Computed values

VW5Al2 [P-4m2] by DFT (r2SCAN) -> volume-normalized absorption cross section of a small nanosphere in water (400–700 nm) 9.3 μm²/μm³, volume-normalized absorption cross section of a small nanosphere in water (700–1350 nm) 3.3 μm²/μm³
SrPd₃ [R3̄m] by DFT (r2SCAN) -> volume-normalized absorption cross section of a small nanosphere in water (400–700 nm) 20 μm²/μm³, volume-normalized absorption cross section of a small nanosphere in water (700–1350 nm) 5.5 μm²/μm³